First-principles data

formula	system	method	remark	IR intensity per cell with the field normal to the surface [km/mol]
α-cristobalite SiO₂(101) with a single-silanol density of 4.9 nm⁻²	band of the rock of CH3 bonded to Si (mixed with the antisymmetric Si-C stretch of CH3 bonded to Si; the 2nd highest in wavenumber of 3 such; 2 modes per cell) at the reacting site before the step O-SiMe3* + SiH2Cl2 → O-SiH2Cl* + SiMe3Cl (earlier: SiMe3(NMe2) binds at O-H and loses NMe2 as HNMe2), 1.6 nm² surface cell	PBEsol	not checked against measurements	0.1